Formula, System, Method, Remark, Result
"amorphous HfO2 with 2 F substituted for each O at 7.5 per nm², from the bare surface", "recoil ejection of HfF from the surface, 8.571 eV recoil of HfF as a whole along the outward surface normal, 6 Hf-F bonds to the surface, Hf 1.82 Å below the highest atom, 1.19 nm² cell, 0 K, single trajectory, departing fragment = kicked atoms plus any ligands still attached, minus any atoms that broke away", r2SCAN molecular dynamics, "may be off, as the trajectory didn't conserve energy well; a learned potential made the glass", restoring (binding) force on the ejecting fragment at 20.04 fs 4.90 eV/Å; restoring (binding) force on the ejecting fragment at 41.04 fs 6.32 eV/Å; restoring (binding) force on the ejecting fragment at 69.59 fs 3.61 eV/Å; restoring (binding) force on the ejecting fragment at 119.34 fs 0.32 eV/Å; restoring (binding) force on the ejecting fragment at 179.34 fs -0.26 eV/Å; restoring (binding) force on the ejecting fragment at 248.34 fs 1.95 eV/Å
"HCOOH adsorbed on GaN(0001), with NH2 on three in four of the top Ga atoms and NH3 on the rest", "coverage 0.95 per nm², intact", r2SCAN+rVV10, "the slab has an unscreened polarization field; at best metastable, as a reacted form is lower in r2SCAN+rVV10", "length of the shortest O-H···N H-bond, measured from the adsorbate H atom to the acceptor 1.64 Å; largest change in d(O–H) from the free to the adsorbed molecule 0.069 Å; largest change in d(C–O) from the free to the adsorbed molecule -0.029 Å; largest change in d(C–H) from the free to the adsorbed molecule 0.003 Å"
(CH3)3CNH2* → CH3C(CH2)(CH3)NH2* + H* step on the (0001) facet of Ru precovered with 0.6 p-cymene per nm², "1.59 nm² cell, cymene: p-cymene", harmonic transition-state theory on RPBE//rev-vdW-DF2, "may be too fast, as any rise to the separated fragments isn't counted", log10 of the forward rate coefficient in s⁻¹ at 200 °C 4.3; log10 of the forward rate coefficient in s⁻¹ at 300 °C 5.7; log10 of the forward rate coefficient in s⁻¹ at 400 °C 6.7
InAlP2 (space group P-4m2) in which Be replaces 6.25% of the In atoms (6.8×10²⁰ cm⁻³), "atomically ordered alloy, neutral dopants on a regular lattice, r2SCAN cell of the dopant-free crystal, SOC off", LAK on r2SCAN geometries, not checked against measurements, hole Fermi energy E_v − E_F of the undoped host at equal hole density in the rigid-band approximation 0.201 eV; rigid-band DOS at E_F of the host at the same p-type carrier concentration 7e+21 per eV per cm³